compound  symmetry  case  functional  remark  M_tot per cell [μ_B]  maximum local spin moment [μ_B]
Ca2PtNiN  P4/mmm  neutral Ni vacancy, 30-atom cell  HSE06  doubtful  1.996  1.042
BiTaLi₂O₆  R3  substitutional Zr on the Ta site, substitution level 1/7  LDA  doubtful  0.017  0.001
Zn₅Cd₃S₅Se₃  Pm  substitutional Bi on the Se site (next to 3 Cd and 1 Zn), substitution level 1/6  r2SCAN  doubtful: the moment doesn't fit the electron count, so bands are partly filled on this k-mesh  0.778  0.204
Ba3WO5Cl2  P21/m  neutral Cu interstitial, 44-atom cell  LDA+U  -  1  0.541